Calculated properties

Task: estimate the WC result for BaLaZn<sub>3</sub>In (P3m1).
Answer: D(E) averaged from about 0.2 eV below to about 0.2 eV above E<sub>F</sub> 0.815 states/eV per atom

Task: estimate the LAK result for ScHfCu2 (I4/mmm) (remark: doubtful: it includes the strain energy of another functional's geometry).
Answer: ΔH<sub>f</sub> -0.1 eV atom⁻¹

Q: What does rVV10 give for Mo<sub>4</sub>S<sub>3</sub>SeTe<sub>4</sub> (P3m1)?
A: The average volume per atom is 22 Å³ per atom.

Q: What does HSE06+D3(BJ) give for AuSI (P-1)?
A: The largest normal-mode wavenumber at the simulation cell's Brillouin-zone center is 451.5 1/cm.